Simulation summary

r²SCAN+U predicts that PbMnO(BO<sub>3</sub>) (space group Pnma) has a magnetic moment of 0.6 μB/atom.
DFT-r2SCAN predicts that NaGaS<sub>2</sub> (space group I-42d) has a magnetic moment of 0.0 μB/atom.
DFT-r2SCAN gives WNi<sub>2</sub>Ir (space group Cmcm) a magnetic moment of 0.0 μB/atom.
r²SCANh gives Li<sub>2</sub>In<sub>2</sub>SiS<sub>6</sub> (space group Cc) a magnetic moment of 0.0 μB/atom.
DFT-r2SCAN predicts that Li<sub>2</sub>Pd<sub>2</sub>Bi (space group R-3m) has a magnetic moment of 0.0 μB/atom.
DFT-PBEsol gives Ra<sub>3</sub>Ba<sub>2</sub>Zr<sub>3</sub>O<sub>11</sub> (space group P4/mmm) a magnetic moment of 0.0 μB/atom.
DFT-PBE gives ReMn<sub>2</sub> (space group Fd-3m) a magnetic moment of 0.0 μB/atom.
DFT-r2SCAN predicts that LiNiSi<sub>2</sub> (space group Cmcm) has a magnetic moment of 0.0 μB/atom.
DFT-PBEsol gives Cs<sub>2</sub>NaGaH<sub>6</sub> (space group Fm-3m) a magnetic moment of 0.0 μB/atom.
r²SCAN+rVV10 gives PaO<sub>2</sub>I (space group C2/m) a magnetic moment of 0.0 μB/atom.
r²SCAN+rVV10 gives LuAgOSe (space group Ibca) a magnetic moment of 0.0 μB/atom.
DFT-HSE06 gives La2GaAlO6 (space group R-3) a magnetic moment of 0.0 μB/atom.